Calculated properties

When a surface O atom (bonded to 2 Hf, and to Si of the adsorbate; 0.1 Å above the adsorbate-free surface's top heavy atom) beside reacted SiBr4 (split into Br3Si (on Hf and O) and Br (on Hf)) on clean (-111)-oriented monoclinic HfO2 surface (coverage 0.76 per nm²) is calculated with r2SCAN ΔSCF on r2SCAN+rVV10 geometries (remark: its lab check passed, but had no case like this; other products may be lower), the EB(O 1s) (adsorbate-free surface E_vac = 0, calibrated to one experimental line) is 536.97 eV, the O 1s binding energy shift relative to the substrate peak is 1.48 eV, the initial-state component of the O 1s binding energy shift with respect to the substrate line is 0.86 eV and the core-hole screening contribution to the O 1s BE shift relative to the substrate signal is 0.62 eV.

When an O atom (bonded to H and C; donating an H bond to O) of intact adsorbed acetylacetone (enol) on bare In0.5Ga0.5As(110) (coverage 0.69 per nm²) is calculated with r2SCAN ΔSCF on r2SCAN+rVV10 geometries (remark: not checked against measurements; the alloy is an ordered stand-in), the initial-state part of the O 1s shift (relative to O bonded to H and C in gaseous Hacac) is 1.75 eV.

We ran PBEsol on r2SCAN geometries on Si in solid solution in Nb4N3 (I4/mmm, tetragonal) (rich limits set by the pure elements or spontaneous vacancies, ignoring other compounds) (remark: the same calculation in r2SCAN missed its lab check) and found that its equilibrium activation energy Q for diffusion via Nb vacancies in the Nb-rich limit, measured from its lowest-energy site is 5.71 eV and its equilibrium activation energy Q for diffusion via Nb vacancies in the N-rich limit, measured from its lowest-energy site is 3.54 eV.

We ran rev-vdW-DF2 on atomic hydrogen adsorbed on iridium (111) with nitrogen preadsorbed at 5.8 atoms/nm² (1.03 nm² cell) (remark: this method missed its lab check on clean surfaces) and found that its formation energy with H2(g) as the reference state is -0.46 eV and its adsorption energy difference from the bare surface (positive if weaker) is 0.04 eV.

We ran r2SCAN on manganese diffusion via vacancies in trinickel silicide (Pm-3m, cubic) (on Ni's site, paired with a vacancy of Ni) (remark: not checked against measurements) and found that its solute–vacancy binding energy (positive = attractive) is 0.08 eV.

When the reaction Sc-O + HF → Sc-F + H-O of one molecule with one Sc-O bond in a-Sc2O3 (at one 2.11 Å bond picked for a low product, with the attacked Sc bonded to 6 O, and the leaving O to 4 Sc at angles of 101°, 104° and 113° to the bond) is calculated with r2SCAN+rVV10 (remark: this method missed its lab check on reaction energies; a learned potential made the glass; other bonds change too; the search is unsure in glasses with a metal; the molecule falls apart with no barrier; the attacked bond doesn't fully break), the ΔE_rxn (vs. free molecule + empty glass, negative = favourable) is -1.97 eV.

When one impact of a neutral 50 eV Ar atom on rearranged form of bare β-Si3N4(0001) (incident along the normal, aimed at a point 0.1 Å from the highest atom, which is N, on a line that passes 0.10 Å from N at the top and 1.47 Å from Si 0.6 Å below the top, slab at 0 K, depths below the host's highest atom, negative above it) is calculated with r2SCAN molecular dynamics (remark: one trajectory, not a mean), the rise in potential energy 39 fs into the simulation is 17.08 eV, the rise in potential energy 92.3 fs into the simulation is 28.99 eV, the rise in potential energy 137 fs into the simulation is 18.43 eV, the rise in potential energy 185.2 fs into the simulation is 13.94 eV, the rise in potential energy 216.2 fs into the simulation is 13.05 eV and the rise in potential energy 257.7 fs into the simulation is 10.78 eV.

When the C54 TiSi2(001)/bcc Ta(110) coincidence interface with Al at a substitutional Si site (one solute atom per 1.18 nm², matched at 6:15 surface cells, rotated by 10.7°, Ta strained by 1.6% and 0.2%, with a the shortest axis and c the longest) is calculated with PBEsol (remark: not checked against measurements; an idealized interface, with no sites tried inside the Ta), the ΔE_seg for the lowest-energy segregation site, bulk TiSi2 substitutional reference (negative = attractive) is -0.66 eV.